DFT (PBEsol) gives the (101) surface plane of CuO (P4_2/mmc, No. 131) (d_slab = 5.0 Å) an electronic DOS in a window of about ±0.2 eV centered on the Fermi energy of 0.654 states/eV per atom.
HSE06@PBE predicts that the (110) surface plane of elpasolite-type Cs2AgInF6 (d_slab = 9.6 Å) has a calculated minimum vertical band gap of 4.217 eV.
DFT (r2SCAN) predicts that the (10-10) surface plane of Cd3MgZn2O6 (P31m, No. 157) (d_slab = 10.1 Å) has an ionization energy of 5.94 eV.
DFT (PBEsol) gives the (11-20) surface plane of hcp Ag (P6_3/mmc, No. 194) (d_slab = 7.2 Å) a surface energy per unit area of 1.17 J/m^2. When Ag (Fm-3m) is measured, the mean surface energy is 1.14 J/m² (crystal-vapor).
DFT (PBE) gives Sc4AlRu3 (Im-3m) an electronic DOS in a window of about ±0.4 eV centered on the Fermi energy of 0.656 states/eV per atom, a Voigt–Reuss–Hill shear modulus of 56.77 GPa, a modulus of elasticity (Hill average) of 148.2 GPa, a ΔH_mix relative to ScRu (Pm-3m) and ScAl (Pm-3m) of -20.45 meV atom⁻¹, a Voigt-Reuss-Hill Poisson ratio ν_VRH of 0.305 and a polycrystalline longitudinal sound velocity of 5.731 km/s.
SevenNet-0 (machine-learned potential) gives Li2TaNbO6 (R-3, No. 148) (remark: without LO-TO splitting) a maximum zone-center phonon frequency (no LO-TO splitting) of 859 cm^-1.
PET-OMat-S (machine-learned potential) predicts that B1 GeC has an E_f of 1.20 eV atom⁻¹.
PW91 gives a (100) film of CoB (about 8 Å thick, with Ni for the outermost Co) an electronic DOS in a window of about ±0.2 eV centered on the Fermi energy of 0.439 states/eV per atom.
DFT (PBEsol) predicts that an O atom occupying a N lattice site (ON) in wurtzite BN (-0.75% biaxial strain in the (0001) plane, 1/18 doping) has a substitution energy of 3.11 eV.
WC gives the (001) surface of CdSb (Pbca) (8.5 Å film) an electron affinity (EA) of 3.81 eV.
revPBE predicts that the (11-20) surface plane of Ni2Al5 (R-3m, No. 166) (d_slab = 5.6 Å) (remark: doubtful: it includes the strain energy of another functional's geometry) has a surface energy per unit area of 1.36 J/m^2.
DFT-LDA gives a neutral native S interstitial (S_i) in Pb3SSe2 (Immm, No. 71) (30-atom simulation cell, with respect to the elemental phases) a formation energy E_f of 1.01 eV.
rev-vdW-DF2 predicts that Mo4S2Se3Te3 (Pm, No. 6) has an avg. distance from S to its 3 NNs of 2.493 angstrom.
PET-OMAD-S (machine-learned potential) predicts that Nb3InN4 (Pm-3m) has a V/N of 11.0 Å³ per atom.
vdW-DF predicts that a Ge atom occupying a Si lattice site (GeSi) (site 2 of 4) in Ti3IrSi4 (Pm, No. 6) (6.25% Ge-doped) (remark: doubtful: the average over energy may be far from the value at the Fermi level itself, and can even change the other way) has an electronic DOS in a window of about ±0.4 eV centered on the Fermi energy of 0.555 states/eV per atom.
DFT (PBEsol) gives YNbO4 (P2/c, No. 13) a lattice parameter along the a axis of 5.090 angstrom, a lattice parameter b of 5.394 angstrom, a lattice constant c of 5.281 angstrom, a crystallographic density Dx of 5.662 g/cm3, an avg. NN distance rNN of 1.967 angstrom and a cell angle beta (conventional cell) of 96.11 degrees. As measured, YNbO4 (β-fergusonite, C2/c) has a density of 5.57 g/cm³ (calculated from cell).
hybrid DFT (HSE06) gives a two-dimensional crystal of ZrSnS2Se2 (Pm, No. 6) (N = 2 layers) (remark: doubtful) an ionization energy of 6.42 eV.
DFT (PBE) gives the (11-20) surface plane of TiS (P-6m2, No. 187) (d_slab = 11.3 Å) an electronic DOS in a window of about ±0.2 eV centered on the Fermi energy of 0.809 states/eV per atom.
DFT (PBE) gives rutile-type VF2 a highest spin moment of any atom of 2.699 Bohr magnetons.
AM05 predicts that the (010) surface plane of NbW2Mo2 (Fmm2, No. 42) (d_slab = 9.0 Å) has a work function φ of 4.31 eV.
DFT (PBE) gives a Ca atom occupying a Na lattice site (CaNa) (13-fold site) in Na2BaSi4 (Ima2, No. 46) (sublattice concentration 1/8) a substitution energy of -0.12 eV.
TPSS predicts that a neutral O vacancy (VO) (site 3 of 3) in WIr3O8 (Immm, No. 71) (24-atom supercell) has an electronic DOS in a window of about ±0.4 eV centered on the Fermi energy of 0.476 states/eV per atom.
DFT (PBE) predicts that a film, in (110) orientation, of RuNiAl2 (about 10 Å thick, with silicon in place of the outermost aluminum) has a work function φ of 5.02 eV.
revPBE predicts that a B atom occupying a C lattice site (BC) (site 1 of 5) in Hf2WTi2C5 (R3m, No. 160) (6.67% B-doped) has an electronic DOS in a window of about ±0.4 eV centered on the Fermi energy of 0.253 states/eV per atom.
DFT (r2SCAN) gives the (111) surface plane of cuprite-type Ag2O (d_slab = 11.1 Å) an ionization energy of 5.08 eV.
r²SCAN+D3(BJ) predicts that a two-dimensional crystal of BiSbSeTe2 (C2/m, No. 12) (1 ML) has a cleavage energy of 0.32 J/m^2.
hybrid DFT (HSE06) predicts that Sb substituting for S (site 2 of 3) in CdZn5S3Se3 (P3m1) (1 in 9) has a calculated electronic gap between occupied and empty levels of 0.000 eV.
DFT (PBE) predicts that In2AlP2As (P3m1, No. 156) has an effective mass of electrons of 0.05 m0.
PBE+D4 predicts that Ga2TeSe (P-3m1, No. 164) has a hole effective mass (harmonic mean over directions) of 0.103 m0.
DFT (PBE) gives the (001) surface plane of tetragonal CsO2 (I4/mmm, No. 139) (d_slab = 17.9 Å) a surface energy per unit area of 0.12 J/m^2.
DFT (PBEsol) gives L12 Fe3Ni (Pm-3m) (remark: doubtful) a spin polarization near the Fermi level of -19.43 %.
WC predicts that V2CoNi3Sn2 (Pn-3m, No. 224) has a net spin moment of 0.33 μB/atom.